{"compound": "amorphous In-Ga-Zn oxide (In:Ga:Zn = 2:1:1)", "system": "O atom (bonded to 1 In, 1 Ga and 1 Zn; 1.64 Å from the defect) at interstitial H (charge +1; as a hydroxyl; nearest metals Ga at 2.4 Å, In at 2.5 Å, Zn at 2.6 Å, In at 2.6 Å and Zn at 3.0 Å)", "method": "LAK on r2SCAN geometries", "remark": "such values missed their lab check; a learned potential made the glass", "nuclear quadrupole coupling constant C_Q of ¹⁷O [MHz]": -3.18}
{"compound": "single chromium adatom on suspended monolayer WS₂ (1H polytype) without defects", "method": "RPBE on r2SCAN+rVV10 geometries", "remark": "not checked against measurements; assumes that the spin changes freely", "penetration barrier through the sheet from the landing site [eV]": 3.31}
{"compound": "clean Si(111)-2×2 with adatoms", "system": "band of the antisymmetric Si-H stretch of SiH2 bonded to Cl and Si (one mode per cell) at the reacting site after the step SiH2Cl2(g) → SiH2Cl* + Cl* (at an adatom and the nearest rest atom (bare Si and bare Si)), in-plane cell area of 1.5 nm²", "method": "r2SCAN+rVV10", "remark": "the product may have lower forms", "harmonic wavenumber [1/cm]": 2215, "band position with Morse anharmonic correction [1/cm]": 2137, "harmonic frequency ω of the deuterated analog (D for H) [1/cm]": 1602}
{"compound": "TaN", "space_group": "P6̄m2", "system": "WC-type, (0001)[11̄00] shear, other stress components relaxed", "method": "DFT (r2SCAN)", "lowest phonon frequency at 14% shear strain (small-supercell wavevectors, translational modes excluded, negative if imaginary) [THz]": 3.23}
{"compound": "zinc-blende GaAs", "space_group": "F-43m", "system": "Ti on Ga's site, in its lowest form at each charge", "method": "DD-r2SCAN", "diagonal component of the isotropic elastic dipole tensor, P_11 = P_22 = P_33 (charge state +1, E_F at VBM, positive for lattice expansion) [eV]": 2.7}
{"compound": "alpha-Al₂O₃", "system": "niobium replacing aluminum (NbAl), defect density 1e20 cm-3, -1 charge state, 3 unpaired spins, electron-phonon scattering not included", "method": "HSE06 (partly with r2SCAN force constants) + T-matrix and Boltzmann transport", "remark": "the same calculation in r2SCAN missed its lab check on dopants that give free carriers; the defect's scattering is probably a little low; leaves out scattering by the defect's spin or reorientation", "in-plane (⊥ c) lattice thermal conductivity at 300 K [W m-1 K-1]": 27.1, "lattice contribution to the thermal conductivity in the c direction at 300 K [W m-1 K-1]": 27.6}
{"compound": "amorphous In-Ga-Zn oxide (In:Ga:Zn = 5:1:3)", "system": "O atom (of a hydroxyl; neighbours Ga at 1.84 Å (which has 4 O), Zn at 2.14 Å (5 O), In at 2.28 Å (4 O); H at 1.026 Å; 1.03 Å from the defect) at interstitial H (charge -1; as a hydroxyl; nearest metals Ga at 2.4 Å, Ga at 2.6 Å, Zn at 2.6 Å, In at 2.7 Å and In at 2.8 Å)", "method": "LAK ΔSCF on r2SCAN geometries", "remark": "a learned potential made the glass; it may ionize in a larger cell; metals trap two of the electrons, and in HSE06 such forms are almost never as stable as charge +1; includes a lasting rearrangement of the glass; without the cell's charged background, about 0.2 eV higher per unit of positive charge", "E_B(O 1s) − ⟨E_B(O 1s, defect-free film)⟩ [eV]": 1.92}
{"compound": "isolated Nb atom on defective free-standing ML 1T-PtSe₂ (one V_Se, upper Se sublayer)", "method": "rev-vdW-DF2 on r2SCAN+rVV10 geometries", "remark": "not checked against measurements; from below, a trap on the path costs more to leave; assumes that the spin changes freely", "out-of-plane diffusion barrier across the sheet from the top side, from the landing site [eV]": 2.87, "energy barrier for penetration through the sheet from below, measured from the landing site [eV]": 0.04}